- BaS2 in C2/c, holes: r2SCAN+SOC thermopower at 900 K for a doping level of 1e+18 cm⁻³ 810 μV K⁻¹, thermopower at 900 K for a doping level of 1e+19 cm⁻³ 612 μV K⁻¹, thermopower at 900 K for a doping level of 1e+20 cm⁻³ 414 μV K⁻¹, thermopower at 900 K for a doping level of 1e+21 cm⁻³ 218 μV K⁻¹
- CsNbP2O8 in C2/m: r2SCAN maximum phonon frequency 1282 1/cm
- CaAsP in C2: r2SCAN average on-site force constant of Ca 73 N/m, average on-site force constant of As 131 N/m, average on-site force constant of P 138 N/m
- CdZnS2 in Cm: r2SCAN (remark: signs depend on the cell's orientation) second-order NLO tensor element d11 13.6 pm/V, second-order NLO tensor element d32 -10.9 pm/V, second-order NLO tensor element d13 -8.45 pm/V, second-order NLO tensor element d33 7.41 pm/V, second-order NLO tensor element d31 5.76 pm/V, second-order NLO tensor element d12 -5.23 pm/V
- Gd2S3-type Sc2O3 in Pnma, electrons: HSE06+SOC thermopower at 600 K for a doping level of 1e+18 cm⁻³ -553 μV K⁻¹, thermopower at 600 K for a doping level of 1e+19 cm⁻³ -356 μV K⁻¹, thermopower at 600 K for a doping level of 1e+20 cm⁻³ -171 μV K⁻¹, thermopower at 600 K for a doping level of 1e+21 cm⁻³ -50 μV K⁻¹
- MgV2O6 in Amm2: r2SCAN stiffness coefficient c11 216 GPa, stiffness coefficient c12 30.2 GPa, stiffness coefficient c13 24.4 GPa, stiffness coefficient c22 138 GPa, stiffness coefficient c23 51.5 GPa, stiffness coefficient c33 79.4 GPa
- UCdPb2O6 in P21/c: r2SCAN+SOC Seebeck coefficient at zero doping and 900 K with 1/τ(E) ∝ DOS(E) 936 μV K⁻¹
- PdCs2I2Br4 in I4/mmm, p-type transport: r2SCAN+SOC (remark: The undoped crystal's own electrons and holes change the coefficient by 10 μV/K or more up to 10¹⁹ per cm³ at 600 K and up to 10²⁰ at 900 K, and the second set's often at heavier doping and lower temperature too. Those values, of which some even have their sign reversed, hang on the gap, and on giving electrons and holes the same relaxation time. r2SCAN usually makes a gap too narrow. HSE06 gives these bands a gap of 1.02 eV) largest ratio of power factor to scattering time at 300 K 7.0 ×10¹⁰ W/(m K² s), largest ratio of power factor to scattering time at 600 K 16 ×10¹⁰ W/(m K² s), largest ratio of power factor to scattering time at 900 K 23 ×10¹⁰ W/(m K² s)
- FeMg2SrH8 in P-3m1, conduction electrons: r2SCAN+SOC largest ratio of power factor to scattering time at 300 K 12 ×10¹⁰ W/(m K² s), largest ratio of power factor to scattering time at 600 K 33 ×10¹⁰ W/(m K² s), largest ratio of power factor to scattering time at 900 K 55 ×10¹⁰ W/(m K² s)
- Y2Cl3 in C2/m: r2SCAN and r2SCAN+rVV10 total (electronic + ionic) dielectric constant 10
- BaTeSe3 in Pnma: r2SCAN+rVV10 (remark: without LO-TO splitting) highest phonon wavenumber at q = 0 (without LO–TO splitting) 236 1/cm
- Pd5Fe in Cmmm: r2SCAN pressure dependence ∂νi/∂P of the highest-frequency vibration 2.9 cm-1/GPa, mode gamma of the highest-energy phonon 2.47, lowest Grüneisen parameter among modes from 50 cm-1 upward 2.19, volumetric elastic modulus 185 GPa
- AlCu4 in P213, p-type transport: r2SCAN+SOC (remark: The undoped crystal's own electrons and holes change the coefficient by 10 μV/K or more up to 10²¹ per cm³ at 300 K, up to 10²¹ at 600 K and up to 10²¹ at 900 K, and the second set's often at heavier doping and lower temperature too. Those values hang on the overlap, and on giving electrons and holes the same relaxation time. r2SCAN can close a real gap. HSE06 gives these bands no gap) thermopower at 900 K for a doping level of 1e+18 cm⁻³ 3 μV K⁻¹, thermopower at 900 K for a doping level of 1e+19 cm⁻³ 3 μV K⁻¹, thermopower at 900 K for a doping level of 1e+20 cm⁻³ 3 μV K⁻¹, thermopower at 900 K for a doping level of 1e+21 cm⁻³ 5 μV K⁻¹
- VMn5O8 in C2/m: r2SCAN+U average volume per atom 12 A^3/atom
- MgSr4Si2N6 in Fddd, conduction electrons: HSE06+SOC thermopower at 300 K for a doping level of 1e+18 cm⁻³ -365 μV K⁻¹, thermopower at 300 K for a doping level of 1e+19 cm⁻³ -179 μV K⁻¹, thermopower at 300 K for a doping level of 1e+20 cm⁻³ -53 μV K⁻¹, thermopower at 300 K for a doping level of 1e+21 cm⁻³ -36 μV K⁻¹
- SrTeO4 in Pbcn: r2SCAN Froehlich coupling parameter of the electron polaron 2.70, binding energy of the electron polaron 141 meV, m*_pol (electron) 0.96 m₀, Frohlich coupling strength for holes 7.34, averaged LO-phonon energy ELO 50 meV